Simulation summary

Q: What does r²SCAN (CP2K, on a learned potential's structure, spin orbit: False) give for the Ge jump along Si(1+)-Si(1+)-O at the SiO2/Si(110) interface (model D, entry 51: 2.46 Å Si-Si bond, 149° Si-O-Si angle)?
A: The energy change in the hop is -0.0753 eV and the migration barrier is 1.49 eV.

Q: What does PET-MAD (a learned potential) give for O hopping along Si⁰-Si²⁺-O at a Si(001)/SiO2 interface, model A (entry 20: Si-Si 2.36 Å, Si-O-Si 139°) at +8.0% strain with charge +1?
A: The energy change in the hop is 4.92 eV and the migration barrier is 4.97 eV.

Q: What does r²SCAN (VASP, on a learned potential's structure) give for B migration along O–Si³⁺–O in amorphous SiO2 containing an oxygen vacancy (site 1, Si–O–Si angles 115° and 127°)?
A: The energy change in the hop is 0.739 eV and the migration barrier is 3.86 eV.

Q: What does PET-MAD (a learned potential) give for Si hopping along Si⁰-Si²⁺-O at a Si(001)/SiO2 interface, model A (entry 12: Si-Si 2.33 Å, Si-O-Si 138°)?
A: The energy change in the hop is 0.0134 eV and the migration barrier is 1.90 eV.

Q: What does PET-MAD (a learned potential) give for N diffusing along the O-Si(IV)-O linkage in vitreous SiO2 (model A, around site 2, Si-O-Si bridging angles 119° and 171°)?
A: The energy change in the hop is -0.054 eV and the migration barrier is 2.49 eV.